DFT results

With HSE06, of the electrons alone, at long wavelengths, we obtain for BeNaH3 [R-3c] an optical anisotropy Δn of 0.010 and a refractive index (RI) of 1.584.